Calculated properties

Ru₆ZrHf₂Sc₃ (Immm) was studied in DFT-PBEsol, where its V/N equals 16.2 A^3/atom.
NiSiO3 (R-3) (-1.5% uniaxial strain along [0001]) was studied in PBEsol+U, where its maximum local spin moment equals 1.791 μ_B.
Rh3Zn (P4/mmm) was studied in r²SCAN+SOC, where its V/N equals 13.6 A^3/atom.
CsKAg2ZrS4 (P2) was studied in DFT (r2SCAN), where its heat of formation equals -1.22 eV atom⁻¹.